DFT results

r2SCAN gives NbTiSr₂O₆ in I4/m, no. 87 ([100] axis strained by +2%, remaining dimensions unchanged) a density of states within about 0.2 eV of the Fermi level of 0.223 states/eV per atom, an energy relative to the unstrained cell of 4.232 meV/atom and a uniaxial stress, positive in tension of 5.733 GPa. PET-OMat-S (machine-learned potential) predicts that Sn₂Fe₃V₃ in P6̄m2, no. 187 ([0001] axis strained by +4.5%, remaining dimensions unchanged) has an energy relative to the unstrained cell of 21.61 meV/atom and a uniaxial stress, positive in tension of 9.662 GPa. PBE+U gives Ag₂Gd₂Ge₃ in P2₁/m, no. 11 a magnetic moment of 0.00 μB per atom. PET-MAD-S 1.6 (machine-learned potential) predicts that AlNbTiC in P6̄m2, no. 187 (+1% axial strain in the [0001] direction) has an energy relative to the unstrained cell of 0.827 meV/atom and a uniaxial stress, positive in tension of 2.026 GPa. MACE-MPA-0 (machine-learned potential) predicts that In₂PAs in P3m1, no. 156 (remark: without LO-TO splitting) has a highest zone-center phonon of 287 cm⁻¹. PBEsol gives indium monophosphide (InP) in P6̄m2, no. 187 a density of states within about 0.2 eV of the Fermi level of 0.487 states/eV per atom, a mean Fermi velocity of 8.437 10⁵ m/s and an energy relative to the zinc blende structure of 354.5 meV/atom. PET-OMat-S (machine-learned potential) gives MnFe2CoNi8 in Pmm2 (+2.4% uniaxial strain along [010], other dimensions held) an energy relative to the unstrained cell of 5.017 meV/atom and a uniaxial stress, positive in tension of 5.952 GPa. PBEsol gives InSc₂YN₄ in I4/mmm, no. 139 a volume of 12.4 Å³ per atom. PBEsol gives Sc5In2N7 in I4/mmm (at 6 GPa) (remark: doubtful: the gap is so narrow that the bands may be crossed or inverted) a theoretical smallest direct gap of 0.089 eV. PBE predicts that FeNi in P4/mmm, no. 123 has a volume of 11.3 Å³ per atom. GFN1-xTB (tight binding) predicts that HfSi₂N₄ in Imma, no. 74 (using the GeSi₂N₄ cell parameters) has a theoretical smallest direct gap of 0.725 eV. PBEsol gives Sn4As3 in R-3m a formation energy of -0.10 eV per atom. PBEsol gives Sn₂Ni₃Sb₂ in C2/m, no. 12 ((100)-plane biaxial strain: +2%) a lattice constant a of 11.94 Å, a lattice constant b of 4.099 Å, a lattice constant c of 5.416 Å, a density of 8.603 g/cm³, a mean distance to the nearest neighbour of 2.600 Å and a shortest distance from Sb to its first shell of neighbours of 2.637 Å. SevenNet-0 (machine-learned potential) predicts that GeSi₃ in R3m, no. 160 has a volume of 21.1 Å³ per atom. PBEsol gives AuIn₂Sb₃ in Imm2, no. 44 a density of states within about 0.2 eV of the Fermi level of 0.440 states/eV per atom. In experiments on HfSiO4 (hafnon (zircon structure), I41/amd), the formation enthalpy is -2050.6 kJ/mol (298 K, drop solution calorimetry). MACE-MPA-0 (machine-learned potential) predicts that HfSiO4 in P-6m2 has a formation energy of -3.19 eV per atom. PBEsol gives a two-dimensional crystal of MoWTe₄ (uniaxial strain of +2% parallel to the shortest primitive vector) a transverse strain in the plane of -0.531 %. PBEsol predicts that SnHfO₄ in Cmmm, no. 65 (+2.4% axial strain in the [001] direction) has a lowest optical phonon at the zone centre (negative if imaginary) of 115.0 cm⁻¹. PBEsol predicts that Ag₃Eu in Fm3̄m, no. 225 has a mean Fermi velocity of 2.533 10⁵ m/s and a largest spin moment on one atom of 6.499 μB. HSE06 predicts that dimanganese diphosphate (Mn₂P₂O₇) in P2₁/c, no. 14 ((001)-plane biaxial strain: -1.6%) (remark: not the ground state) has a largest spin moment on one atom of 4.600 μB. B3LYP predicts that AlScY₂O₆ in P4/mmm, no. 123 has a theoretical smallest direct gap of 4.378 eV. GFN1-xTB (tight binding) predicts that B1 germanium carbide ((001)-plane biaxial strain: +3%) has a volume of 11.1 Å³ per atom. optB86b-vdW gives Al₃P₂As in Cm, no. 8 a hole mass (harmonic mean over directions) of 0.315 m_e. RPBE predicts that HfW3Mo2N6 in P-3m1 has a density of states within about 0.4 eV of the Fermi level of 0.413 states/eV per atom.